First-principles data

| Formula | Space group | System | observed | Functional | Result |
|---|---|---|---|---|---|
| RuPtZn₆ | Fm3̄m | - | - | r²SCAN | crystallographic density Dx 10.42 g/cm^3; E_compound − E_competing phases 42 meV per atom; cohesive energy (E_coh) 2.87 eV atom⁻¹; total density of states (TDOS) at EF 0.33 per eV per atom |
| La17GdCu6O36 | C2/m | - | - | HSE06 | crystallographic density Dx 6.54 g/cm^3; E_compound − E_competing phases 30 meV per atom |
| BeCO₃ | P4₁22 | - | - | r²SCAN | crystallographic density Dx 2.27 g/cm^3; E_compound − E_competing phases -50 meV per atom; cohesive energy (E_coh) 6.05 eV atom⁻¹ |
| Fe₄As₅Te₃ | P1 | - | - | r²SCAN | crystallographic density Dx 7.78 g/cm^3; E_compound − E_competing phases 23 meV per atom; cohesive energy (E_coh) 3.42 eV atom⁻¹ |
| V₄O₉ | C2/m | - | V4O9 (orthorhombic, Pnma): density = 3.77 g/cm³ (X-ray density) | r²SCAN | crystallographic density Dx 3.89 g/cm^3; E_compound − E_competing phases 12 meV per atom; cohesive energy (E_coh) 5.95 eV atom⁻¹; total density of states (TDOS) at EF 0.28 per eV per atom |
| Ba₃Nb₃₂VO₅₆ | P1 | - | - | r²SCAN | crystallographic density Dx 6.24 g/cm^3; E_compound − E_competing phases 24 meV per atom; cohesive energy (E_coh) 6.80 eV atom⁻¹ |
| Hg₃Ge₂₃ | Pm3̄n | - | - | r²SCAN | crystallographic density Dx 6.29 g/cm^3; E_compound − E_competing phases 36 meV per atom; cohesive energy (E_coh) 3.45 eV atom⁻¹ |
| CsTi9Sn3Bi4 | P-6m2 | - | - | r²SCAN+rVV10 | crystallographic density Dx 7.00 g/cm^3; E_compound − E_competing phases 62 meV per atom; cohesive energy (E_coh) 4.20 eV atom⁻¹; total density of states (TDOS) at EF 0.56 per eV per atom |
| Hf₃ZnC₂Bi | P2/m | - | - | r²SCAN | crystallographic density Dx 11.61 g/cm^3; E_compound − E_competing phases 24 meV per atom; cohesive energy (E_coh) 6.16 eV atom⁻¹; total density of states (TDOS) at EF 0.20 per eV per atom |
| CuCrO₂ | R3̄m | - | - | r²SCAN | crystallographic density Dx 5.66 g/cm^3; E_compound − E_competing phases -47 meV per atom; cohesive energy (E_coh) 5.03 eV atom⁻¹ |
| powellite (CaMoO₄) | - | - | density = 4.23 g/cm³ (powellite) | r²SCAN | crystallographic density Dx 4.27 g/cm^3; E_compound − E_competing phases -186 meV per atom; cohesive energy (E_coh) 5.93 eV atom⁻¹ |
| Ca₁₆Si₃Sb₂Te₇ | P1 | - | - | r²SCAN+rVV10 | crystallographic density Dx 3.79 g/cm^3; E_compound − E_competing phases 47 meV per atom; cohesive energy (E_coh) 3.93 eV atom⁻¹ |
| PaB2C | I41/amd | - | - | r²SCAN | crystallographic density Dx 9.65 g/cm^3; E_compound − E_competing phases 105 meV per atom; cohesive energy (E_coh) 7.11 eV atom⁻¹; total density of states (TDOS) at EF 0.49 per eV per atom |
| KGaGeSe₄ | I4̄ | - | KGaGeSe4 (monoclinic): density = 4.136 g/cm³ (from X-ray cell) | r²SCAN+rVV10 | crystallographic density Dx 3.98 g/cm^3; cohesive energy (E_coh) 3.41 eV atom⁻¹ |
| Cu₄GeS₄ | P2₁/c | - | density = 4.789 g/cm³ (single crystal, calculated from X-ray cell) | r²SCAN | crystallographic density Dx 4.83 g/cm^3; E_compound − E_competing phases 55 meV per atom; cohesive energy (E_coh) 3.80 eV atom⁻¹ |
| CuAsSe | Pbcn | - | density = 5.5 g/cm³ (single crystal, measured density) | r²SCAN+rVV10 | crystallographic density Dx 5.71 g/cm^3; E_compound − E_competing phases -26 meV per atom; cohesive energy (E_coh) 3.45 eV atom⁻¹ |
| LiCo3B2 | P6/mmm | - | - | r²SCAN | crystallographic density Dx 5.69 g/cm^3; E_compound − E_competing phases 111 meV per atom; cohesive energy (E_coh) 4.77 eV atom⁻¹; total density of states (TDOS) at EF 0.25 per eV per atom |
| Ni₄GeTe₇ | P3m1 | - | - | r²SCAN | crystallographic density Dx 7.13 g/cm^3; E_compound − E_competing phases 29 meV per atom; cohesive energy (E_coh) 3.38 eV atom⁻¹; total density of states (TDOS) at EF 0.49 per eV per atom |
| Ta₆PdPo | Cmcm | - | - | r²SCAN | crystallographic density Dx 14.62 g/cm^3; E_compound − E_competing phases 86 meV per atom; cohesive energy (E_coh) 6.82 eV atom⁻¹; total density of states (TDOS) at EF 0.70 per eV per atom |
| ZnSi2N2 | P-3m1 | - | - | r²SCAN | crystallographic density Dx 3.71 g/cm^3; E_compound − E_competing phases 423 meV per atom; cohesive energy (E_coh) 4.55 eV atom⁻¹ |
| Sm₂Zr₂O₅S₂ | I4/mmm | - | - | r²SCAN | crystallographic density Dx 5.53 g/cm^3; E_compound − E_competing phases -1 meV per atom |
| Nd₂SiO₅ | C2/c | - | - | r²SCAN | crystallographic density Dx 5.63 g/cm^3; E_compound − E_competing phases 19 meV per atom |
| Th₁₀Pt₈Sn₅ | Fmm2 | - | - | r²SCAN | crystallographic density Dx 12.89 g/cm^3; E_compound − E_competing phases 122 meV per atom; cohesive energy (E_coh) 6.30 eV atom⁻¹; total density of states (TDOS) at EF 0.67 per eV per atom |
| Ca6Ge8SbO24 | C2 | - | - | r²SCAN | crystallographic density Dx 4.70 g/cm^3; E_compound − E_competing phases 49 meV per atom; cohesive energy (E_coh) 5.24 eV atom⁻¹ |
| chalcopyrite-ordered InGaAs₂ | - | - | - | r²SCAN | crystallographic density Dx 5.45 g/cm^3; E_compound − E_competing phases 9 meV per atom; cohesive energy (E_coh) 3.15 eV atom⁻¹ |
| K2MgTe2 | P-4m2 | - | - | r²SCAN+rVV10 | crystallographic density Dx 3.40 g/cm^3; cohesive energy (E_coh) 2.88 eV atom⁻¹ |
| Zn9In(CN2)10 | P1 | no spin | - | r²SCAN | crystallographic density Dx 3.46 g/cm^3; cohesive energy (E_coh) 4.81 eV atom⁻¹ |
| W₂SeS₃ | P6₃/mmc | - | - | r²SCAN | crystallographic density Dx 7.59 g/cm^3; E_compound − E_competing phases 1 meV per atom; cohesive energy (E_coh) 5.39 eV atom⁻¹ |
| PdAu10ZnTl6As4P8 | Pm | - | - | LDA | crystallographic density Dx 10.35 g/cm^3; E_compound − E_competing phases 86 meV per atom; total density of states (TDOS) at EF 0.28 per eV per atom |
| Hg₆GeS₈ | P4̄2m | - | - | r²SCAN+rVV10 | crystallographic density Dx 6.76 g/cm^3; E_compound − E_competing phases 34 meV per atom; cohesive energy (E_coh) 2.45 eV atom⁻¹ |
| Sc₅Hf₂Ta₃Os₁₀ | Immm | - | - | r²SCAN | crystallographic density Dx 15.40 g/cm^3; E_compound − E_competing phases -3 meV per atom; cohesive energy (E_coh) 7.52 eV atom⁻¹; total density of states (TDOS) at EF 0.22 per eV per atom |
| Ti2TaMo2Ru2 | Pnma | - | - | r²SCAN | crystallographic density Dx 10.39 g/cm^3; E_compound − E_competing phases 35 meV per atom; cohesive energy (E_coh) 6.40 eV atom⁻¹; total density of states (TDOS) at EF 0.26 per eV per atom |